{"formula": "HfZrTiNi4As3P", "sg": "#6", "xc": "BEEF-vdW", "remark": "doubtful: it includes the strain energy of another functional's geometry", "energy of mixing from HfZrTiNi4As4 and HfZrTiNi4P4 in the Pm structure [meV/atom]": 5.491}